DFT results

When the mean line of the regular Ta atoms inside the electrode in a stack of Al2O3 (amorphous) contacted on both sides by TaN(001) is calculated with PBEsol ΔSCF on r2SCAN geometries (remark: one small model of the interface; the stack has a lower, rebuilt form), the Ta 4f binding energy relative to gas-phase TaF5 (solid referenced to the Fermi level, gas to the vacuum level) is -11.34 eV.